Calculated properties

Within r2SCAN meta-GGA, L21 Fe2VAl is found to have a density-of-states mass of conduction electrons of 0.86 m0, an effective density of states at the conduction band edge at 300 K of 2e+19 cm⁻³, an energy offset of the second conduction band from the first of 0.49 eV, a m_h of 1.0 m0, a hole DOS mass m_dh of 1.9 m0 and an effective density of states in the valence band at 300 K of 6.8e+19 cm⁻³. Within r2SCAN+rVV10, Cs2CoVSe4 in Fddd is found to have a density-of-states mass of conduction electrons of 5.1 m0, an effective density of states at the conduction band edge at 300 K of 2.9e+20 cm⁻³, a gap to the next-higher conduction band in the same spin channel of 0.00 eV, a m_h of 3.3 m0, a hole DOS mass m_dh of 4.4 m0 and an effective density of states in the valence band at 300 K of 2.3e+20 cm⁻³. GeAtBr in P3m1 was studied in r2SCAN+rVV10, where its density-of-states mass of conduction electrons equals 0.30 m0, its effective density of states at the conduction band edge at 300 K equals 4.1e+18 cm⁻³, its energy offset of the second conduction band from the first equals 0.91 eV, its m_h equals 1.2 m0, its hole DOS mass m_dh equals 5.2 m0 and its effective density of states in the valence band at 300 K equals 2.9e+20 cm⁻³. Within r2SCAN meta-GGA, BaAg2SiO4 in I-42m is found to have a density-of-states mass of conduction electrons of 0.36 m0, an effective density of states at the conduction band edge at 300 K of 5.5e+18 cm⁻³, an energy offset of the second conduction band from the first of 2.66 eV, a m_h of 1.1 m0, a hole DOS mass m_dh of 1.1 m0 and an effective density of states in the valence band at 300 K of 3e+19 cm⁻³. Ag6TeS2 in C2/c was studied in r2SCAN meta-GGA, where its density-of-states mass of conduction electrons equals 0.17 m0, its effective density of states at the conduction band edge at 300 K equals 1.8e+18 cm⁻³, its energy offset of the second conduction band from the first equals 0.88 eV, its m_h equals 0.36 m0, its hole DOS mass m_dh equals 1.1 m0 and its effective density of states in the valence band at 300 K equals 2.7e+19 cm⁻³. MgFe2Cr3O8 in Cm was studied in r2SCAN+U, where its density-of-states mass of conduction electrons equals 24 m0, its effective density of states at the conduction band edge at 300 K equals 2.9e+21 cm⁻³, its gap to the next-higher conduction band in the same spin channel equals 0.00 eV, its m_h equals 42 m0, its hole DOS mass m_dh equals 16 m0 and its effective density of states in the valence band at 300 K equals 1.6e+21 cm⁻³. RaCuSi2O6 in I4/mmm was studied in r2SCAN meta-GGA, where its density-of-states mass of conduction electrons equals 17 m0, its effective density of states at the conduction band edge at 300 K equals 1.7e+21 cm⁻³, its gap to the next-higher conduction band in the same spin channel equals 1.81 eV, its m_h equals 18 m0, its hole DOS mass m_dh equals 21 m0 and its effective density of states in the valence band at 300 K equals 2.4e+21 cm⁻³. LuCuO2 in R-3m was studied in r2SCAN meta-GGA, where its density-of-states mass of conduction electrons equals 0.72 m0, its effective density of states at the conduction band edge at 300 K equals 1.5e+19 cm⁻³, its energy offset of the second conduction band from the first equals 2.81 eV, its m_h equals 2.6 m0, its hole DOS mass m_dh equals 14 m0 and its effective density of states in the valence band at 300 K equals 1.3e+21 cm⁻³. Within r2SCAN meta-GGA, Fe2Ge3 in P-4c2 is found to have a density-of-states mass of conduction electrons of 2.3 m0, an effective density of states at the conduction band edge at 300 K of 8.9e+19 cm⁻³, a gap to the next-higher conduction band in the same spin channel of 0.19 eV, an E_CBM(opposite spin) − E_CBM of 0.03 eV, a m_h of 1.5 m0 and a hole DOS mass m_dh of 3.5 m0. Within r2SCAN+rVV10, RbCuRhCl6 in C2 is found to have a density-of-states mass of conduction electrons of 10 m0, an effective density of states at the conduction band edge at 300 K of 8e+20 cm⁻³, a gap to the next-higher conduction band in the same spin channel of 1.31 eV, an E_CBM(opposite spin) − E_CBM of 1.34 eV, a m_h of 11 m0 and a hole DOS mass m_dh of 5.1 m0. Within r2SCAN meta-GGA, KLiGeO3 in Cmcm is found to have a density-of-states mass of conduction electrons of 0.50 m0, an effective density of states at the conduction band edge at 300 K of 9e+18 cm⁻³, an energy offset of the second conduction band from the first of 1.74 eV, a m_h of 2.8 m0, a hole DOS mass m_dh of 7.4 m0 and an effective density of states in the valence band at 300 K of 5e+20 cm⁻³. Within r2SCAN+rVV10, Cs2MnAlS4 in Fddd is found to have a density-of-states mass of conduction electrons of 5.9 m0, an effective density of states at the conduction band edge at 300 K of 3.6e+20 cm⁻³, a gap to the next-higher conduction band in the same spin channel of 0.00 eV, a m_h of 8.1 m0, a hole DOS mass m_dh of 8.7 m0 and an effective density of states in the valence band at 300 K of 6.5e+20 cm⁻³.